According to optB88-vdW, Li2SnGeTe4 (Fmm2) has a DOS within ~0.2 eV of EF of 0.092 states/eV per atom.

At the PBEsol level, NbV2Ga3 (C2/m, No. 12) shows a cell volume per atom of 14 A^3/atom.

At the HSEsol level, yttrium indate (YInO3) (R3c, No. 161) shows a K0 of 166 GPa.

At the SevenNet-0 (machine-learned potential) level, Sr2TaNO3 (Cmcm) (remark: without LO-TO splitting) shows a highest phonon wavenumber at q = 0 (without LO–TO splitting) of 846 cm-1.

At the r²SCAN+D4 level, Mg4ZnS5 (R3m, No. 160) shows a ⟨ε∞⟩ of 4.068, a n_avg (long-wavelength limit, mean over directions) of 2.017 and a birefringence (ne − no) of -0.024.

According to r2SCAN, Ga2Sb (P63/mmc, No. 194) (uniaxially strained by +2.4% along [0001], zero transverse strain) has a calculated band gap of 0.0 eV.

According to MACE-MPA-0 (machine-learned potential), Cd2Hg2SeTe3 (P3m1, No. 156) has a K0 of 35 GPa.

At the WC level, BaLuO6Br (P312) shows an electron effective mass of 0.59 m_0.

According to r²SCAN50, HP1-silicon(IV) sulfide (P21/c, No. 14) has a calculated band gap of 6.9 eV.

According to HSEsol, Y2PdAuAl4 (Amm2, No. 38) has a DOS within ~0.2 eV of EF of 0.199 states/eV per atom.

According to r2SCAN, CaSr3S4 (P4/mmm, No. 123) (biaxially strained by +1.5% in the (100) plane) has a lowest optical phonon frequency at Γ (imaginary shown as negative) of 63.91 cm-1, a ⟨ε∞⟩ of 4.312 and a n_avg (long-wavelength limit, mean over directions) of 2.076.

According to PBEsol, full-Heusler ScNi2In has a cell volume per atom of 15 A^3/atom.

According to PBEsol, WAlSe4 (Cmmm, No. 65) has an E_form of -0.3 eV atom⁻¹.

According to MS-B86bl, MgHfZn6 (P4/mmm, No. 123) has a cell volume per atom of 16 A^3/atom.

According to WC, In3PAsSb (Imm2, No. 44) has a calculated band gap of 0.0 eV.

According to PET-OMat-S+D3(BJ) (machine-learned potential), ZnAg2SiTe4 (I-42m, No. 121) has a lowest optical phonon frequency at Γ (imaginary shown as negative) of 35.43 cm-1, an average lattice thermal conductivity at 300 K of 0.824 W m⁻¹ K⁻¹, an in-plane (⊥ c) lattice thermal conductivity at 300 K of 0.923 W m⁻¹ K⁻¹, a c-axis κ_lat at 300 K of 0.625 W m⁻¹ K⁻¹ and an average lattice thermal conductivity of the isotopically pure crystal at 300 K of 0.830 W m⁻¹ K⁻¹.

At the r²SCAN+SOC level, Pt3MoSe2Te6 (P3m1, No. 156) shows a calculated band gap of 0.0 eV.

At the r2SCAN level, Tl2Na2TiTe4 (C222, No. 21) (remark: without LO-TO splitting) shows a highest phonon wavenumber at q = 0 (without LO–TO splitting) of 288 cm-1.

At the r²SCAN+rVV10 level, Cd2Ga2S5 (P-3m1, No. 164) (remark: doubtful: it includes the strain energy of another functional's geometry) shows an E_form of -0.8 eV atom⁻¹.

At the r2SCAN level, CsRbMg3SiAs4 (P2, No. 3) shows a cell volume per atom of 28 A^3/atom.

At the r²SCAN+D4 level, BaSrAlGa3O8 (P3, No. 143) shows a low-frequency dielectric constant of 22.

At the LDA level, NbRuAs (F-43m, No. 216) shows an E_form of -0.5 eV atom⁻¹.

According to r2SCAN, AlScGe2O7 (C2, No. 5) has a lowest optical phonon frequency at Γ (imaginary shown as negative) of 46.82 cm-1, a ⟨ε∞⟩ of 3.476 and a n_avg (long-wavelength limit, mean over directions) of 1.864.

According to PBEsol, Ga4AlP3As2 (R3m) (-3% biaxial strain in the (10-10) plane) (remark: doubtful) has a ⟨ε∞⟩ of 10.85 and a n_avg (long-wavelength limit, mean over directions) of 3.293.